{"compound": "tetragonal In5PAs4", "space_group": "No. 119", "system": "(001) plane strained biaxially by +4.5%, remaining dimensions unchanged", "method": "DFT (PBE)", "strain energy per atom [meV per atom]": 36.69, "half-trace of the in-plane stress tensor (compression negative) [GPa]": 4.093}
{"compound": "tetragonal Ni2EuAs2", "space_group": "No. 139", "system": "(001) biaxial strain, ε = -1.6%", "method": "DFT (PBE)", "net magnetic moment μ [μB per atom]": 1.4}